First-principles data

* Cu₂ZnGeS₂Se₂ (Pmn2₁), I_S (site 1 of 2), 12.5% I doping: r2SCAN cell parameter a 7.739 Å, cell length b 6.748 Å, lattice parameter c 6.396 Å, doped-site bond distance d_avg, averaged over the 4 nearest neighbours 2.704 Å, volume change per atom 3.853 %
* CaMg₂S₃ (P3̄m1), (101̄0) slab, 9.8 Å thick film: LDA electron affinity (EA) 3.76 eV
* Ti₂AgCu₃ (P3m1), Zn_Ag, 1 out of 9: PBEsol DOS near E_F (about ±0.4 eV) 0.730 states/eV per atom
* Cd5HgSe4Te2 (Cm), neutral Te interstitial, 36-atom cell: PBEsol computed occupied-unoccupied gap 0.189 eV
* ZrMo₃S₇Cl (P1), dopants close together: HSE06+D3(BJ) DOS near E_F (about ±0.4 eV) 0.069 states/eV per atom
* Rh2CoAl (P3m1), (11-20) surface, 4.0 Å film: HSE06 magnetization M 0.92 μB per atom
* KLiO (Cmce), (001) slab, 12.8 Å thick film: r2SCAN ionisation energy 4.29 eV
* YZrB4 (P6/mmm), (11-20) surface, 9.6 Å film: r2SCAN workfunction 3.34 eV